## Co2Ag3Al2 (space group C2/m), -2.4% biaxial strain in the (001) plane
GGA-PBEsol results
volume per atom: 14 A^3/atom